formula; symmetry; method; result
orthorhombic ScNiP (scandium nickel phosphide); Pnma, no. 62; r²SCAN; "density 5.39 g/cm³; energy above competing phases -68 meV/atom; cohesive energy 5.30 eV/atom; states at Fermi level 0.05 per eV per atom"
monoclinic Ni5 O18 Te3 Zn4; C2/c, no. 15; r2SCAN+U; "density 6.20 g/cm³; energy above competing phases 6 meV/atom"
triclinic Li2NiW2O8 (lithium nickel tungsten oxide); P-1, no. 2; r2SCAN+U; "density 7.04 g/cm³; energy above competing phases -9 meV/atom"
rhombohedral As1 Nb15 O64 Sr24; R3m, no. 160; r²SCAN; "density 4.72 g/cm³; energy above competing phases 60 meV/atom; cohesive energy 6.22 eV/atom"
Nb3S2; I4/mmm; optB86b-vdW; "density 6.65 g/cm³; energy above competing phases 72 meV/atom; states at Fermi level 0.42 per eV per atom"
cubic La3InBr3 (lanthanum indium bromide); Pm-3m, no. 221; r2SCAN+rVV10; "density 5.30 g/cm³; energy above competing phases 21 meV/atom; cohesive energy 4.37 eV/atom; states at Fermi level 0.24 per eV per atom"
triclinic Bi8GaIr7O32 (bismuth gallium iridium oxide); P1, no. 1; r2SCANh; "density 9.96 g/cm³; energy above competing phases 55 meV/atom"
orthorhombic N4 O1 Ti5; Immm, no. 71; r²SCAN; "density 5.42 g/cm³; energy above competing phases 35 meV/atom; cohesive energy 6.62 eV/atom; states at Fermi level 0.50 per eV per atom"
tetragonal LiAg7Al8S16 (lithium silver aluminum sulfide); I-4, no. 82; r²SCAN; "density 3.68 g/cm³; energy above competing phases 0 meV/atom; cohesive energy 4.03 eV/atom"
RbVO3; Pbcm; r2SCAN+U; "density 3.56 g/cm³; energy above competing phases -19 meV/atom"
orthorhombic BaHgSe2 (barium mercury selenide); Pmc2_1, no. 26; r2SCAN+rVV10; "density 6.64 g/cm³; energy above competing phases -15 meV/atom; cohesive energy 3.46 eV/atom"
rhombohedral Zr-Re-Fe compound Zr2ReFe3; R-3m, no. 166; r²SCAN; "density 9.59 g/cm³; energy above competing phases 41 meV/atom; cohesive energy 5.70 eV/atom; states at Fermi level 0.84 per eV per atom"